crystal & space group & method & remark & result \\
\hline
CsBaCl3 & P4/mbm & BEEF-vdW & doubtful & hole effective mass (harmonic mean over directions) 2.594 m_0 \\
Be2Cd3S3Se2 & R3m & GGA-PBEsol & - & hole effective mass (harmonic mean over directions) 0.333 m_0; isotropic shear modulus μ (Hill approximation) 19.49 GPa; Young's modulus E in the Hill approximation 52.93 GPa; C11 79.54 GPa; C12 44.21 GPa \\
RbKBaSrI6 & R3 & r²SCAN+D4 & - & hole effective mass (harmonic mean over directions) 1.118 m_0 \\
Ga3Al2P3As2 & Imm2 & GGA-PBEsol & - & hole effective mass (harmonic mean over directions) 0.224 m_0; isotropic shear modulus μ (Hill approximation) 46.30 GPa; Young's modulus E in the Hill approximation 116.3 GPa; polycrystalline Poisson's ratio ν (Hill average) 0.256; HV (empirical estimate) 6.991 GPa \\